First-principles data

Compound	Case	Functional	Remark	Result
a parallel bilayer of MoS2 sliding from AbA BcB to AbA CaC stacking	sites lettered from the bottom, anions in capitals	DFT (LDA)	not checked against measurements; the LDA lacks long-range dispersion	interlayer binding energy E_b 12.79 meV Å⁻²
5-layer stack of BN in Ab Bc Ca Ab Bc stacking	site letters run upward through the stack, cations lowercase and anions uppercase	r2SCAN+rVV10	not checked against measurements	interlayer binding energy per van der Waals gap 21.51 meV Å⁻²
parallel-aligned MoSe2 bilayer undergoing in-plane interlayer translation from AbA BcB to AbA CaC registry	biaxial strain ε = -1%, site order: bottom to top, uppercase = anion	optB86b-vdW	not checked against measurements; sensitive to the choice of valence shells	interlayer binding energy E_b 24.94 meV Å⁻²; potential energy barrier for sliding one layer over the other 15.95 meV per unit cell; areal sliding energy barrier 1.735 meV Å⁻²; interlayer shear strength 468 MPa
a parallel bilayer of WS2 sliding from AbA BcB to AbA CaC stacking	at +4% biaxial strain, sites lettered from the bottom, anions in capitals	rev-vdW-DF2	not checked against measurements; sensitive to the choice of valence shells	interlayer binding energy E_b 21.63 meV Å⁻²; potential energy barrier for sliding one layer over the other 17.75 meV per unit cell; areal sliding energy barrier 1.886 meV Å⁻²; interlayer shear strength 502 MPa
a 4-layer stack of WSe2 in AbA CaC AbA BaB stacking	sites lettered from the bottom, anions in capitals	r2SCAN+rVV10	not checked against measurements	interlayer binding energy per van der Waals gap 22.03 meV Å⁻²; electrostatic potential of the top vacuum region relative to the bottom one -0.4 mV; P_2D (out of plane, positive upward) -0.004 pC/m
a stack of α-In2Se3-type In2S3 (fourfold side down), α-In2Se3-type In2S3 (fourfold side up) and α-In2Se3-type In2S3 (fourfold side up) (bottom to top) in AbBcA BaCcB CbAaC stacking	sites lettered from the bottom, anions in capitals	optB86b-vdW	not checked against measurements; rough, as the gap is nearly or fully closed	interlayer binding energy per van der Waals gap 19.70 meV Å⁻²; electrostatic potential of the top vacuum region relative to the bottom one 1044.4 mV; P_2D (out of plane, positive upward) 9.247 pC/m
WS2/MoS2/WS2 van der Waals heterostructure with the bottom-to-top stacking sequence AbA/BcB/CbC	stacking order: bottom → top, anions: uppercase, in-plane lattices: strained to match	DFT (LDA)	not checked against measurements; the LDA lacks long-range dispersion	interlayer binding energy per van der Waals gap 12.73 meV Å⁻²
a parallel bilayer of HfSe2 on GaSe sliding from AbbA BcA to AbbA CaB stacking	sites lettered from the bottom, anions in capitals, strained to a common lattice	DFT (LDA)	not checked against measurements; the LDA lacks long-range dispersion	interlayer binding energy (in AbbA BcA stacking) 11.29 meV/Å²